First-principles data

formula, space group, case, functional, result
orthorhombic ZnSb2, Pna21, temperature: 300, Boltzmann equation in r2SCAN, "κl,avg (300 K, phonon BTE, r2SCAN) 6.94 W/(m K); minimum over directions of the lattice thermal conductivity κl at 300 K from r2SCAN Boltzmann transport 6.20 W/(m K); ratio of κL in the most conductive direction to that in the least conductive at 300 K (Boltzmann transport, r²SCAN) 1.24; mean relative phonon linewidth at 300 K (BTE, r2SCAN) 0.79 %; off-diagonal share of the lattice thermal conductivity at 300 K from r2SCAN Boltzmann transport 0.77 %"
rhombohedral Pd3RuO8(10-11) surface, R-3m, -, r2SCAN meta-GGA, electron work function 5.22 eV